Computed values

IrCa2O4 (I4_1/acd) by r2SCAN → states at the Fermi level 0.31 per eV per atom
Bi2RhCa (Cmcm) by r²SCAN+rVV10 → states at the Fermi level 0.30 per eV per atom
ZnRhCa (Pnma) by r2SCAN → states at the Fermi level 0.41 per eV per atom
PdGdP (P6_3/mmc) by r2SCAN → states at the Fermi level 0.28 per eV per atom
NiY2Te (Cmcm) by r2SCAN → states at the Fermi level 0.59 per eV per atom
RuHfCa2O6 (P2_1/c) by r2SCAN → states at the Fermi level 0.082 per eV per atom
RhNi2MgN (P4/mmm) by r2SCAN → states at the Fermi level 0.79 per eV per atom
monoclinic NiCo2Se4 (C2/m) by r2SCAN → states at the Fermi level 0.33 per eV per atom
AgPtCaSr (F-43m) by r2SCAN → states at the Fermi level 0.56 per eV per atom
CaZnSb2 (Pnma) by r²SCAN+rVV10 → states at the Fermi level 0.070 per eV per atom
GaCr3C (Pm-3m) by r2SCAN → states at the Fermi level 0.41 per eV per atom
PdNi3Si4 (P2_1/m) by r2SCAN → states at the Fermi level 0.27 per eV per atom